Calculated properties

Q: What does r2SCAN with HSE06 band edges give for an interstitial Ta atom (Ta_i) in normal spinel MgAl2O4 (remark: a lower state may be missing; spin-orbit coupling matters here, and is left out; less sure for a partly filled d or f shell; the host's gap may be too narrow)?
A: The transition level above valence band (+2/+1) is 5.61 eV, the transition level below conduction band (+2/+1) is 1.57 eV, the transition level above valence band (+1/0) is 6.11 eV, the transition level below conduction band (+1/0) is 1.07 eV, the transition level above valence band (0/-1) is 6.91 eV and the transition level below conduction band (0/-1) is 0.28 eV.

Q: What does r2SCAN give for a Se–Ni defect pair (Se_Si–Ni_i) in c-Si (spin magnetic moments of 1 and 0 μB in charge states +1 and 0, respectively) (remark: this method missed its lab check)?
A: The transition level above valence band (+1/0) is 0.47 eV and the transition level below conduction band (+1/0) is 0.30 eV.

Q: What does HSEsol give for a Mg–vacancy defect pair (Mg_Ga–V_As) in ZB GaAs (lowest-energy configuration for each charge state) (remark: the spin is unsure)?
A: The transition level above valence band (-1/-2) is 1.03 eV, the pressure coefficient of the transition level's height above the valence band (-1/-2) is -17 meV/GPa and the pressure coefficient of the transition level's depth below the conduction band (-1/-2) is 127 meV/GPa.

Task: estimate the r2SCAN with HSE06 band edges result for Fe on Hf's site in monoclinic HfO2 (P21/c) (remark: less sure for a partly filled d or f shell; a charge may not be stable; the host's gap may be too narrow; this method missed its lab check).
Answer: transition level above valence band (+1/0) 1.00 eV, transition level below conduction band (+1/0) 4.68 eV, transition level above valence band (0/-1) 1.14 eV, transition level below conduction band (0/-1) 4.54 eV, transition level above valence band (-2/-3) 5.63 eV and transition level below conduction band (-2/-3) 0.06 eV

Q: What does r2SCAN with HSE06 band edges + a hydrogenic model with r2SCAN's band mass give for a boron dopant on a zinc site in ordered Mg0.125Zn0.875Se (F-43m) (site 24g of an ordered alloy, 4 Se neighbours, ⟨d⟩ = 2.46 Å) (remark: the host's gap may be too narrow; this method missed its lab check)?
A: The transition level above valence band (+1/0) is 2.47 eV and the transition level below conduction band (+1/0) is 0.02 eV.

Q: What does DD-RSH-CAM give for an interstitial Ta atom (Ta_i) in hexagonal La2O3 (#164) (remark: a lower state may be missing; spin-orbit coupling matters here, and is left out; less sure for a partly filled d or f shell; r2SCAN misplaces the host's 4f levels; the host's gap may be too wide; this method missed its lab check)?
A: The transition level above valence band (+1/0) is 5.04 eV and the transition level below conduction band (+1/0) is 1.19 eV.

Q: What does DD-RSH-CAM give for a Ni-for-Ba substitution (Ni_Ba) in rhombohedral BaTiO3 (remark: less sure for a partly filled d or f shell; the carriers may be the host's own; a charge may not be stable; this method missed its lab check)?
A: The transition level above valence band (0/-2) is 4.52 eV and the transition level below conduction band (0/-2) is 0.67 eV.

Q: What does HSE06 give for interstitial oxygen in amorphous indium gallium zinc oxide (In:Ga:Zn = 1:3:2) (site hosting a peroxide anion at net defect charge 0, cation–O distances 1.88 Å (Ga) and 2.05 Å (Zn) for one atom, 2.13 Å (Zn) and 2.21 Å (In) for the other) (remark: a learned potential made the glass; not checked against measurements, and a related check on crystals missed; one site in one model; includes a lasting rearrangement of the glass)?
A: The transition level above valence band (0/-2) is 1.73 eV.

Task: estimate the DD-RSH-CAM result for an interstitial Ta atom (Ta_i) in ordered Ga0.875Al0.125As (#216) (ordered phase of the alloy) (remark: a lower state may be missing; spin-orbit coupling matters here, and is left out; less sure for a partly filled d or f shell; this method missed its lab check).
Answer: transition level above valence band (+2/+1) 0.88 eV, transition level below conduction band (+2/+1) 0.83 eV, transition level above valence band (+1/0) 1.32 eV and transition level below conduction band (+1/0) 0.38 eV

Task: estimate the G0W0 from r2SCAN + r2SCAN+rVV10 relaxation energies result for an interstitial Ta atom (Ta_i) in Bi3SbTe6 (#166) (ordered phase of the alloy) (remark: a lower state may be missing; spin-orbit coupling matters here, and is left out; less sure for a partly filled d or f shell; a charge may not be stable; an unsure finite-size correction; not converged with the cell's size; not checked against measurements).
Answer: transition level above valence band (+5/+3) 0.18 eV

Q: What does G0W0 from r2SCAN + r2SCAN relaxation energies give for a Ru-for-In substitution (Ru_In) in ordered In0.5Al0.5P (#115) (remark: less sure for a partly filled d or f shell; not converged with the cell's size; not checked against measurements)?
A: The transition level above valence band (+1/0) is 1.00 eV.

Task: estimate the dielectric-dependent range-separated hybrid r2SCAN result for Ga_Sn in free-standing puckered monolayer SnSe (remark: such values missed their lab check).
Answer: transition level above valence band (+1/-1) 1.05 eV, transition level below conduction band (+1/-1) 1.14 eV and transition level relative to the vacuum level (+1/-1) -4.03 eV

Task: estimate the HSE06 result for interstitial Ag in ferroelectric LiNbO3 (R3c) (remark: a lower state may be missing; a less sure level; less sure for a partly filled d or f shell; a charge may not be stable; the host's gap is unsure; the guest may have taken a host atom's site; this method missed its lab check).
Answer: transition level above valence band (+4/+3) 1.00 eV, transition level below conduction band (+4/+3) 4.13 eV, transition level above valence band (+3/+2) 1.49 eV, transition level below conduction band (+3/+2) 3.64 eV, transition level above valence band (+2/+1) 1.72 eV and transition level below conduction band (+2/+1) 3.41 eV

Task: estimate the r2SCAN result for a Co-for-Si substitution (Co_Si) in beta-SiC (total magnetization (μB): 1 for q = 0, 2 for q = -1, metastable minimum for q = -1) (remark: this method missed its lab check).
Answer: transition level above valence band (0/-1) 1.34 eV and transition level below conduction band (0/-1) 0.38 eV

Q: What does G0W0 from r2SCAN + r2SCAN relaxation energies give for Pt on Dy's site in Dy2O3 (Ia-3) (on the 24d site with 6 O neighbours at a mean 2.28 Å) (remark: spin-orbit coupling matters here, and is left out; less sure for a partly filled d or f shell; the host's gap may be too narrow; a doubtful quasiparticle; not converged with the cell's size; not checked against measurements)?
A: The transition level above valence band (-1/-3) is 3.91 eV.

Task: estimate the DD-RSH-CAM result for In on Mg's site in MgZnO2 (Pmc21) (an ordered alloy) (remark: a lower state may be missing; a charge may not be stable; the host's gap may be too wide; this method missed its lab check).
Answer: transition level above valence band (0/-1) 5.67 eV and transition level below conduction band (0/-1) 0.06 eV

Task: estimate the DD-RSH-CAM result for an interstitial W atom (W_i) in cristobalite-like GeSe2 (#122) (remark: a lower state may be missing; spin-orbit coupling matters here, and is left out; less sure for a partly filled d or f shell; a charge may not be stable; this method missed its lab check).
Answer: transition level above valence band (+1/0) 1.81 eV, transition level below conduction band (+1/0) 1.05 eV, transition level above valence band (0/-1) 1.99 eV and transition level below conduction band (0/-1) 0.86 eV

Task: estimate the DD-r2SCAN result for a Cl–Cl defect pair (Cl_O–Cl_O) in cuprite (Cu2O) (lowest-energy configuration for each charge state) (remark: not checked against measurements).
Answer: transition level above valence band (0/-1) 1.11 eV, pressure coefficient of the transition level's height above the valence band (0/-1) -2 meV/GPa and pressure coefficient of the transition level's depth below the conduction band (0/-1) 23 meV/GPa

Task: estimate the r2SCAN+rVV10 with HSE06 band edges result for a Rh-for-Ga substitution (Rh_Ga) in zinc blende GaSb (remark: an unsure finite-size correction; spin-orbit coupling matters here, and is left out; less sure for a partly filled d or f shell; a lower state may be missing).
Answer: transition level above valence band (0/-1) 0.57 eV and transition level below conduction band (0/-1) 0.31 eV

Q: What does DD-RSH-CAM give for a S-for-O substitution (S_O) in α-Al2O3 (remark: the host's gap may be too wide)?
A: The transition level above valence band (+5/+4) is 2.36 eV, the transition level below conduction band (+5/+4) is 7.63 eV, the transition level above valence band (+4/0) is 3.35 eV and the transition level below conduction band (+4/0) is 6.64 eV.

Q: What does HSE06 give for Br on P's site in zinc-blende AlP (F-43m) (remark: a less sure level; may be too deep)?
A: The transition level above valence band (+2/+1) is 1.83 eV, the transition level below conduction band (+2/+1) is 0.46 eV, the transition level above valence band (+1/0) is 2.18 eV and the transition level below conduction band (+1/0) is 0.11 eV.

Task: estimate the HISS result for a Si–H defect pair (Si_C–H_i) in C (#227) (total magnetization (μB): 1 for q = 0, 0 for q = -1, metastable minimum for q = 0) (remark: the pair isn't bound at some charges; this method missed its lab check).
Answer: transition level above valence band (0/-1) 3.75 eV and transition level below conduction band (0/-1) 2.27 eV

Task: estimate the HSE06 result for a Ca–Mg defect pair (Ca_Ga–Mg_Ga) in wurtzite GaN (lowest-energy configuration for each charge state) (remark: the pair may not be bound; not checked against measurements).
Answer: transition level above valence band (-1/-2) 1.31 eV, pressure coefficient of the transition level's height above the valence band (-1/-2) 5 meV/GPa and pressure coefficient of the transition level's depth below the conduction band (-1/-2) 34 meV/GPa

Task: estimate the G0W0 from r2SCAN + r2SCAN relaxation energies result for a Ta-for-Sc substitution (Ta_Sc) in cubic Sc2O3 (Wyckoff 24d, CN = 6 (O), d_avg = 2.12 Å) (remark: spin-orbit coupling matters here, and is left out; less sure for a partly filled d or f shell; the host's gap may be too narrow; not converged with the cell's size; not checked against measurements).
Answer: transition level above valence band (0/-1) 5.42 eV